Computed values

With r2SCAN, we obtain for BaAuGa₂ (space group Cmcm) a unit-cell parameter a of 4.367 Å, a lattice parameter b of 12.46 Å, a unit cell dimension c of 7.297 Å, a theoretical density of 7.928 g/cm^3, a ⟨d_NN⟩ of 2.849 Å and a shortest interatomic distance of 2.654 Å.

Calculations on substitutional Nb on the Mo site (8-fold site) in TaMo₄ (space group I4/mmm) (on 1 of 20 sublattice sites) with r2SCAN yield a unit-cell parameter a of 3.178 Å, a unit cell dimension c of 15.97 Å, a mean dopant-site bond length (CN = 8) of 2.760 Å and a volumetric strain based on volume per atom of 0.484 %.